Computed values

At the PBE0@PBE level, a nanosheet of Bi₃SbSe₆ shows an E_vac − E_VBM of 6.4 eV.
At the PBE0@PBE level, a nanosheet of ordered ZrS₀.₅Se₁.₅ shows an E_vac − E_VBM of 6.5 eV.
At the HSE06 level, a nanosheet of BiSbI₆ (+2% uniaxial strain along a shortest lattice vector, other dimensions held) shows an E_vac − E_VBM of 6.9 eV.
According to PBE, a sheet of ZrS2 (-0.75% uniaxial strain along a shortest lattice vector) has an E_vac − E_VBM of 6.4 eV.